DFT results

When alpha-Mo2ZrO8 is calculated with HSE06, the theoretical band-gap energy is 4.49 eV.
When triclinic TaZnO3 [P-1] is calculated with HSE06, the theoretical band-gap energy is 2.68 eV.
We ran r²SCANh on tetragonal Mo2WO6 [P4_2/mnm] and found that its theoretical band-gap energy is 0.96 eV.
When EuGe2-type SrGe2 is calculated with vdW-DF-cx, the theoretical band-gap energy is 0.00 eV.